Compound & Symmetry & Theory & Remark & ω$_{max}$(Γ) [1/cm] \\
\hline
La$_2$BaO$_2$ & #139 & MACE-MPA-0 (machine-learned potential) & without LO-TO splitting & 347 \\
Zr2AlSi2 & Immm & PBEsol & without LO-TO splitting & 440 \\
Sc3Pt2 & P-3m1 & PBEsol & without LO-TO splitting & 251 \\
PtCo$_4$Ir & #164 & r²SCAN & without LO-TO splitting & 273 \\
Ru6Pt & R-3m & PBEsol & without LO-TO splitting & 239 \\
Ga$_2$CuInO$_4$ & #187 & PBEsol & without LO-TO splitting & 714 \\
AlNbHf$_2$ & #63 & PET-OMAD-S (machine-learned potential) & without LO-TO splitting & 292 \\
GaZnIr & #189 & PET-OMAD-S (machine-learned potential) & without LO-TO splitting & 246 \\